Within rev-vdW-DF2//r²SCAN+rVV10, the etch step *RuF3 + *F → RuF4(g) (the Ru is an adatom, and takes F from the terrace) on Ru(0001) whose terrace holds 1.0 F atoms per nm² (A = 1.01 nm² per surface cell) (remark: not checked against measurements; the open-shell product is less sure) is found to have a reaction energy (to the separated products) of 4.49 eV.
Within optB88-vdW//rev-vdW-DF2, MoO(CH₃)Cl(ads) → MoOCl(ads) + CH₃(ads) on Mo(110) (remark: this method puts whole depositions too far uphill) is found to have a reaction energy (each species adsorbed separately) of -0.66 eV.
The etch step F2(g) → F (on a further Si) + F (on its neighbour Si), with the surface's Si-Si and Ge-Si parted (the first reaction of F2 near the Ge-Si back bond of (*Si)2(*SiH)GeH) on Si₀.₅Ge₀.₅(100) (2×1) reconstruction with one H on each atom of the dimers (bonded neighbors of one Si in the initial state: Si (2.36 Å), Si (2.36 Å), Si (2.39 Å), Ge (2.41 Å), lateral cell area 1.22 nm²) was studied in r²SCAN+rVV10 (remark: not checked against measurements; one random arrangement of the alloy), where its reaction energy (from the separated reactants to the product) equals -5.34 eV.
Within r²SCAN+rVV10//rev-vdW-DF2, CHCO(ads) → CH(ads) + CO(ads) on Ir(111) (remark: not checked against measurements) is found to have a reaction energy (each species adsorbed separately) of -1.49 eV.
Within RPBE//rev-vdW-DF2, the SiCl₂I* ⟶ SiClI* + Cl* dissociation on the mixed Ru/Si-terminated (110) facet of RuSi (CsCl type) (remark: not checked against measurements) is found to have a reaction energy (each species adsorbed separately) of 0.67 eV.
The reaction SiH2Cl* + H* → SiH2* + HCl(g) (elimination from an adsorbed fragment; the group's Cl leaves with the other site's H) at two neighbouring atoms of a step's edge (Si-SiH2Cl and Si-H) on otherwise H-terminated Si(001)-(2×1) with nonrebonded SB steps (lateral cell area of 4.73 nm²) was studied in r²SCAN+rVV10 (remark: not checked against measurements), where its reaction energy (to the separated products, at the best site found) equals 2.01 eV.
Within r²SCAN+rVV10//rev-vdW-DF2, cleavage of chlorine from surface-bound MoCl₂, with MoCl and Cl both staying adsorbed, on tetragonal MoSi₂(112) terminated by silicon (remark: this method puts whole depositions too far uphill) is found to have a reaction energy (each species adsorbed separately) of -0.13 eV.
the surface reaction C₂H₄(ads) → CH₂CH(ads) + H(ads) on Al/Ni-terminated NiAl(110) initially covered with Al(CH₃) at 6.4 per nm² (lateral cell area: 0.94 nm²) was studied in RPBE//rev-vdW-DF2 (remark: not checked against measurements; the layer rearranges into a higher form than its reference, and a lower one may exist), where its reaction energy (each species adsorbed separately) equals 1.77 eV.